DFT results

tetragonal W2IrCo (P4/mmm), Fe_Co, 1 in 8 by PBEsol → substitution energy E_sub 0.25 eV
orthorhombic FeMo5Co (Amm2) by EAM (force field) → bulk modulus 199 GPa
orthorhombic Zr2Co2Al(0 1 0) surface (Immm), 7.8 Å film by r2SCAN+rVV10 → γ_surf 2.41 J/m²
monoclinic Si2CGe(0 1 0) surface (C2/m), 7.0 Å film by PBEsol → average nearest-neighbor distance ⟨dNN⟩ 1.928 Å, film thickness measured between the outermost atomic centers 6.279 Å, minimum atomic pair distance r_min 1.249 Å